Simulation summary

We ran PBE0-D3(BJ)//ωB97X-D3(BJ) on the gas-phase dissociative ionization e⁻ + i-C4H10 → iBu⁺ (rearranged) + H + 2 e⁻ (parent molecule: isobutane) and found that its 0 K thermochemical limit for the reaction is 10.59 eV.
When an O atom (bonded to 1 In, 1 Ga and 1 Zn at 1.81 to 2.03 Å) in amorphous InGaZnO4 quenched at 3 K/ps (defect-free, melt-quenched sample 4) is calculated with r2SCAN (remark: such values missed their lab check; a learned potential made the glass), the C_Q(¹⁷O) is 5.48 MHz and the asymmetry parameter η of the electric field gradient tensor is 0.02.
We ran HSE06-D3(BJ)//r2SCAN+rVV10 on the etch step *Hf + *OH + HF(g) + HF(g) → *Hf-F + HF(g) + H2O(g) (HF turning OH into H2O, with a second HF as the proton's relay) on hydroxylated monoclinic-phase HfO2(-111) with a terminal OH density of 2.3 nm⁻², a bridging OH density of 2.3 nm⁻² and 2.3 H2O per nm² (A = 1.31 nm² per surface cell) (remark: not checked against measurements) and found that its ΔEr from isolated reactants to desorbed products is -0.24 eV and its energy of reaction at the most favorable site found, from isolated reactants to desorbed products is -0.45 eV.
When Mg_Si at the Σ11 (113)[1-10] symmetric tilt grain boundary in CaF2-type CoSi2 (most energetically favourable site, 1 impurity atom per 0.94 nm²) is calculated with r2SCAN, the shortest Mg-Co distance from the solute is 2.48 Å, the shortest Mg-Si distance from the solute is 2.62 Å, the Bader charge of the Mg solute is 1.59 e and the Voronoi volume of the Mg solute is 16.5 Å3.